First-principles data

Ca₂Ge₃O₈(110) surface in C2/m, 15.4 Å film | HISS | ionization potential 8.57 eV
NdSF in P4/nmm, (100) surface, 5.8 Å film | HSE12 | ionization potential 6.02 eV
RuCaBa₂O₆(110) surface in Fm3̄m, 5.9 Å film | HISS (remark: not the ground state; doubtful: this k-mesh is coarse for a metal) | ionization potential 5.95 eV
Cs2RhF4Cl2 in I4/mmm, (100) surface, 3.5 Å film | HSE03 | ionization potential 7.14 eV
BeRb₄P₂, (112̄0)-oriented slab, about 9 Å thick (on the ordered crystal's own axes), with Cd for the outermost Be | HSEsol | ionization potential 2.94 eV
GeGaSbSe in P3m1, freestanding sheet, 2 layers | optB86b-vdW (remark: doubtful) | ionization potential 5.14 eV
Sn₂TeSe₆ in C2/m, freestanding sheet, 2 layers | rVV10 | ionization potential 5.74 eV
OII-HfO₂(010) surface, 8.2 Å film | r2SCAN | ionization potential 7.39 eV
Sc2TiO5 in Cmcm, (001) surface, 20.0 Å film | HSE03 | ionization potential 8.22 eV
CsGeTaS5 in P-1, (010) surface, 13.2 Å film | SG4 | ionization potential 4.91 eV
PtSnTiS₆ in R3, freestanding sheet, 3 layers | HSEsol (remark: doubtful: the cells may differ in a second way, such as a distortion that only some of them made, so their differences needn't come from the stated change) | ionization potential 7.05 eV
In₄P₃Sb, (112̄0)-oriented slab, about 11 Å thick ({110} on the underlying cubic axes) | HSE12s | ionization potential 5.20 eV